DFT results

Within transition-state theory on ωB97M-V//r2SCAN+rVV10, H2 adsorbed on a full inhibitor layer of (dimethylamino)trimethylsilane (bound by SiMe3(NMe2) + H* → SiC3H9* + C2H7N; 2.8 per nm²) on amorphous SiO2 with 4.1 OH per nm² (1.45 nm² cell, gas at 10 Pa) (remark: r2SCAN+rVV10 missed its lab check on layers' densities and losses; one patch of a glass that a learned potential made; the slab has a lower form) is found to have a log10 of the equilibrium fractional coverage by the intact molecule, ignoring reactions (250 °C) of -6.4. Dicarbonyl(methylcyclopentadienyl)(nitrosyl)molybdenum adsorbed on a full inhibitor layer of aniline (bound by aniline → C6H6N* + ½ H2; 2.0 per nm²), less one molecule per cell, on bare W(110) (1.48 nm² cell, gas at 10 Pa) was studied in transition-state theory on optB88-vdW//r2SCAN+rVV10 (remark: not checked against measurements; the adsorbed molecule has taken so much charge that it has all but reacted; with estimated vibrations), where its log10 of the equilibrium fractional coverage by the intact molecule, ignoring reactions (250 °C) equals 0.0. Dicarbonyl(cyclopentadienyl)(ethyl)ruthenium adsorbed on a full inhibitor layer of butanethiol (bound by BuSH → C4H9S* + ½ H2; 5.7 per nm²) on clean Ru(0001) surface (supercell area 1.57 nm², p$_{gas}$ = 10 Pa) was studied in transition-state theory on optB88-vdW//r2SCAN+rVV10 (remark: not checked against measurements; with estimated vibrations), where its log10 of the equilibrium fractional coverage by the intact molecule, ignoring reactions (250 °C) equals -10.1. Within transition-state theory on r2SCAN+rVV10, bis(ethylcyclopentadienyl)ruthenium adsorbed on a full inhibitor layer of butanethiol (bound by BuSH → C4H9S* + ½ H2; 5.6 per nm²) on clean (100)-oriented TiN surface (supercell area 1.78 nm², p$_{gas}$ = 10 Pa) (remark: not checked against measurements; its electronic state is in doubt; the reference layer relaxed to a lower form; with estimated vibrations) is found to have a log10 of the equilibrium fractional coverage by the intact molecule, ignoring reactions (250 °C) of -10.5. (dimethylamino)dimethyl(3,3,3-trifluoropropyl)silane adsorbed on a-Si$_{3}$N$_{4}$ with 4.3 NH$_{2}$/nm² and 4.3 NH/nm² (supercell area 1.16 nm², p$_{gas}$ = 10 Pa) was studied in transition-state theory on optB88-vdW//r2SCAN+rVV10 (remark: not checked against measurements; one patch of a glass that a learned potential made; the slab has a lower form), where its log10 of the equilibrium fractional coverage by the intact molecule, ignoring reactions (250 °C) equals -5.4. HfCl4 adsorbed on a full inhibitor layer of pyrrole (bound by pyrrole + OH* → C4H4N* + H2O; 3.3 per nm²) on a-HfO$_{2}$ (6.7 OH/nm²) (supercell area 1.19 nm², p$_{gas}$ = 10 Pa) was studied in transition-state theory on rev-vdW-DF2//r2SCAN+rVV10 (remark: not checked against measurements; one patch of a glass that a learned potential made; with estimated vibrations), where its log10 of the equilibrium fractional coverage by the intact molecule, ignoring reactions (250 °C) equals -6.5. Within transition-state theory on optB88-vdW//r2SCAN+rVV10, H2 adsorbed on a full inhibitor layer of trimethoxy(propyl)silane (bound by Si(nPr)(OMe)3 + H* → SiC5H13O2* + CH4O; 1.6 per nm²) on a-Ta$_{2}$O$_{5}$ (4.7 OH/nm²) (supercell area 1.27 nm², p$_{gas}$ = 10 Pa) (remark: r2SCAN+rVV10 missed its lab check on layers' densities and losses; one patch of a glass that a learned potential made; the slab has a lower form) is found to have a log10 of the equilibrium fractional coverage by the intact molecule, ignoring reactions (250 °C) of -8.4. 1,2,4-triazole adsorbed on a-Al$_{2}$O$_{3}$ (7.2 OH/nm²) (supercell area 1.11 nm², p$_{gas}$ = 10 Pa) was studied in transition-state theory on optB88-vdW//r2SCAN+rVV10 (remark: not checked against measurements; includes a surface proton's move; one patch of a glass that a learned potential made; the slab has a lower form), where its log10 of the equilibrium fractional coverage by the intact molecule, ignoring reactions (250 °C) equals -0.1. MoO2Cl2 adsorbed on a full inhibitor layer of benzenethiol (bound by PhSH → C6H5* + S* + ½ H2; 2.0 per nm²), less one molecule per cell, on clean Mo(110) surface (supercell area 1.54 nm², p$_{gas}$ = 10 Pa) was studied in transition-state theory on optB88-vdW//r2SCAN+rVV10 (remark: not checked against measurements; with estimated vibrations), where its log10 of the equilibrium fractional coverage by the intact molecule, ignoring reactions (400 °C) equals 0.0.